[r²SCAN] zirconium monoboride [R-3m, rhombohedral]: bulk modulus = 157 GPa
[r²SCAN+rVV10] Cu3VS4 [I-42m, tetragonal]: bulk modulus = 94 GPa